{"compound": "zincblende GaP", "space_group": "F-43m", "system": "point defect Ga(P), charge -1, spin 1/2, about Cs symmetry, nucleus: P with 4 Ga at 2.36 to 2.37 Å, 3.9 Å from the atom with the most spin, mean of 2 alike", "method": "r2SCAN on HSE06 geometries", "remark": "the isotropic part lacks core polarization", "isotropic ³¹P hyperfine coupling a [MHz]": 73.9, "axial ³¹P hyperfine coupling b (A∥ = a + 2b) [MHz]": 18.6}